AuF$_2$ in Pbca by rev-vdW-DF2 -> D(E) averaged from about 0.4 eV below to about 0.4 eV above E$_F$ 0.450 states/eV per atom
rock salt GeS in Fm$\bar{3}$m by DFT (LDA) -> G$_H$ 58.19 GPa, Young's modulus (Voigt–Reuss–Hill average) 138.9 GPa, single-crystal elastic constant C11 210.4 GPa, single-crystal elastic constant C12 8.21 GPa, single-crystal elastic constant C44 39.51 GPa, ν$_{VRH}$ 0.194